DFT results

We ran transition-state theory on optB88-vdW//r²SCAN+rVV10 (no better than guessing on published processes) on the initial uptake of (2,4-dimethylpentadienyl)(ethylcyclopentadienyl)ruthenium with no inhibitor on bare Ru(0001) surface relative to amorphous SiO₂ with 4.1 OH nm⁻² (p_precursor = 10 Pa) (remark: r2SCAN+rVV10 missed its lab check on sticking probabilities; first steps on ideal surfaces, not a film's selectivity; one patch of a glass that a learned potential made; the slab has a lower form; this approach missed its lab check on selectivity; uptake on Ru(0001) may be too high; uptake on SiO2 is rough) and found that its log10 of the ratio of the uptake rate on Ru(0001) to that on SiO₂ at 250 °C is 4.3 and its log10 of the ratio of the uptake rate on Ru(0001) to that on SiO₂ at 350 °C is 3.4.